According to WC, a neutral S-on-Se antisite in LiCrSSe (space group R3m) (28-atom cell, from the pure elements) (remark: doubtful: it includes the strain energy of another functional's geometry) has an E_form of -0.32 eV.
According to MACE-MPA-0 (machine-learned potential), a neutral titanium vacancy defect (v(Ti)) (site 2 of 2) in HfNbTi2O8 (space group Cmm2) (relative to the pure elements, supercell of 24 atoms) has an E_form of 8.83 eV.
According to MACE-MPA-0 (machine-learned potential), a neutral zirconium antisite on the titanium site (Zr(Ti)) in ZrTiSi4 (space group Amm2) (relative to the pure elements, supercell of 30 atoms) has an E_form of -0.17 eV.
At the PBE+D3 level, a neutral gallium vacancy defect (v(Ga)) in corundum-type gallium oxide (40-site supercell, μ_Ga at the Ga-rich limit) (remark: doubtful: it includes the strain energy of another functional's geometry) shows an E_form of 8.99 eV.
According to PBEsol, a neutral ruthenium antisite on the aluminum site (Ru(Al)) in ruthenium aluminide (space group P4/mmm) (in-plane strain: -2.4% biaxial, plane: (001), cell size: 32 atoms, μ_Al at the Al-rich limit) has an E_form of 3.63 eV.
According to PBE, a neutral zirconium vacancy defect (v(Zr)) (site 2 of 2) in HfZr2TiN4 (space group R3m) (relative to the pure elements, supercell of 32 atoms) (remark: doubtful: it includes the strain energy of another functional's geometry) has an E_form of 2.28 eV.
According to PBE, a neutral titanium antisite on the molybdenum site (Ti(Mo)) in TiMoN2 (space group P-6m2) (relative to the pure elements, supercell of 36 atoms) has an E_form of -2.36 eV.
At the PET-OMat-S (machine-learned potential) level, a neutral scandium antisite on the indium site (Sc(In)) (site 2 of 3) in ScIn3O6 (space group R3) (relative to the pure elements, supercell of 30 atoms) shows an E_form of -4.89 eV.
According to LAK, a neutral zirconium antisite on the niobium site (Zr(Nb)) in ZrNbCN (space group R3m) (relative to the pure elements, supercell of 28 atoms) (remark: doubtful: it includes the strain energy of another functional's geometry) has an E_form of -0.91 eV.
According to LDA, a neutral selenium vacancy defect (v(Se)) in NaGaSe2 (space group I4/mcm) (relative to the pure elements, supercell of 32 atoms) (remark: doubtful: it includes the strain energy of another functional's geometry) has an E_form of 2.61 eV.
At the MS2 level, a neutral tantalum vacancy defect (v(Ta)) in Ta2NbAl9 (space group C2/m) (relative to the pure elements, supercell of 24 atoms) (remark: doubtful: it includes the strain energy of another functional's geometry) shows an E_form of 1.93 eV.
According to PBE, a neutral Cd vacancy in Cd3Zn3TeS2Se3 (space group P31m) (36-atom cell, from the pure elements) has an E_form of 3.03 eV.
According to MACE-MPA-0+D3(BJ) (machine-learned potential), a neutral gallium vacancy defect (v(Ga)) in GaAlP2 (space group R3m) (relative to the pure elements, supercell of 28 atoms) has an E_form of 2.97 eV.
At the PBE level, a neutral lutetium vacancy defect (v(Lu)) in L12 LuPd3 (32-site supercell, μ_Pd at the Pd-rich limit) (remark: doubtful: it includes the strain energy of another functional's geometry) shows an E_form of 1.66 eV.
At the PBEsol level, a neutral Zr vacancy in Ba2HfZrO6 (space group P4/mmm) (40-atom cell, from the pure elements) shows an E_form of 16.77 eV.
At the LDA level, a neutral germanium vacancy defect (v(Ge)) (next to 1 Ge and 3 Si) in SiGe (space group P-3m1) (in-plane strain: -1.2% biaxial, plane: (0001), cell size: 32 atoms, μ_Si at the Si-rich limit) (remark: doubtful: it includes the strain energy of another functional's geometry) shows an E_form of 3.37 eV.
According to PBE+D3(BJ), a neutral tellurium vacancy defect (v(Te)) (site 3 of 6) in Bi2SbTe3 (space group P3m1) (relative to the pure elements, supercell of 36 atoms) (remark: doubtful) has an E_form of 1.95 eV.
At the SevenNet-l3i5 (machine-learned potential) level, a neutral Na vacancy in NaNCO (space group R3m) (32-atom cell, from the pure elements) shows an E_form of 3.89 eV.
At the MACE-MPA-0 (machine-learned potential) level, a neutral B interstitial in B20 CoSi (space group P213) (32-atom cell, Si-rich) shows an E_form of 2.82 eV.
According to RPBE, a neutral tin vacancy defect (v(Sn)) in Pb2SnS2Se (space group P3m1) (+1% biaxial (0001) strain, 24-atom supercell, elemental reference states) (remark: doubtful: it includes the strain energy of another functional's geometry) has an E_form of 1.29 eV.
At the revTPSS level, a neutral scandium vacancy defect (v(Sc)) in ScInO3 (space group R-3) (relative to the pure elements, supercell of 40 atoms) (remark: doubtful: it includes the strain energy of another functional's geometry) shows an E_form of 13.58 eV.
According to r2SCAN, a neutral Al-on-Sb antisite (site 6 of 6) in InAlSb2 (space group P3m1) (36-atom cell, from the pure elements) (remark: doubtful: it includes the strain energy of another functional's geometry) has an E_form of 2.39 eV.
At the PET-MAD-S 1.6 (machine-learned potential) level, a neutral niobium vacancy defect (Va(Nb)) in NbVC (space group P3m1) (relative to the pure elements, supercell of 27 atoms) shows an E_form of 4.04 eV.
According to PBE, a neutral nitrogen interstitial (N(i)) in ScTi3N4 (space group Pm-3m) (relative to the pure elements, supercell of 32 atoms) has an E_form of 3.58 eV.